* tetragonal ordered Cd0.4Zn0.6O (space group I-4m2): PET-OMat-S (machine-learned potential) volume 14.1 Å^3/atom